Computed values

1. Li<sub>3</sub>Co<sub>4</sub>Cr<sub>3</sub>O<sub>10</sub> (space group C2): r²SCAN+U V/N 9.0 Å^3/atom
2. Cs3Ag3Sb2 (space group R-3m): HSE06 calculated band gap 1.85 eV
3. NiSi2 (space group Fm-3m): r2SCAN heat of formation -0.35 eV per atom [observed: formation enthalpy -86.5 kJ/mol (298 K)]
4. LaRuNH<sub>2</sub> (space group P4/mmm): r2SCAN heat of formation -0.69 eV per atom